At the r2SCANh level, Zn₁₅SrS₁₆ (space group P2₁) shows a heat of formation of -1.1 eV per atom.
At the r2SCAN+rVV10 level, Bi₃Ba₂SbO₁₂ (space group P3̄1m) shows a heat of formation of -1.7 eV per atom.
According to r2SCAN, Be₂ZnS₃ (space group P6₁) has a heat of formation of -1.1 eV per atom.
At the r2SCAN level, pseudowollastonite-type BaGeO3 (space group C2/c) shows a heat of formation of -2.5 eV per atom.
At the r2SCAN level, Hf₃SiO₈ (space group P4̄3m) shows a heat of formation of -3.6 eV per atom.
At the r2SCAN+rVV10 level, GeNbO₃F (space group P2₁/c) shows a heat of formation of -2.5 eV per atom.
According to r2SCAN, V2O5 (space group P-3m1) (no spin) has a heat of formation of -2.4 eV per atom. When V2O5 (Pmmn) is measured, the formation enthalpy is -373 kcal/mol (298 K).
At the r2SCAN+rVV10 level, InKGe₄Se₈S₂ (space group I4̄) shows a heat of formation of -0.5 eV per atom.